{"compound": "Ge(100)-(2×1) passivated with one H per dimer atom (two per dimer) at an adsorbed HCl coverage of 2.3 per nm²", "system": "surface area of 1.28 nm² per cell", "method": "r2SCAN+rVV10", "remark": "a rebuilt layer, which a real surface needn't reach; from a provisional projection", "mean H-Ge ICOHP (added H bonded to 1 Ge) [eV]": -6.05, "mean H-Ge bond order ICOBI (added H bonded to 1 Ge)": 0.93}